Simulation summary

r²SCAN+rVV10 run on NbSn₂ReSe₈ [Cm, no. 8] (remark: doubtful: it includes the strain energy of another functional's geometry) finished: formation energy = -0.3 eV/atom
r2SCAN run on ZrGe₂O₆ [P3̄1m, no. 162] finished: formation energy = -2.4 eV/atom
rev-vdW-DF2 run on ZrSnS₄ [Pmn2₁, no. 31], ultrathin sheet, 1-layer-thick film finished: formation energy = -1.0 eV/atom
PBEsol run on Ba₆PtNi [P3̄1c, no. 163] finished: formation energy = -0.2 eV/atom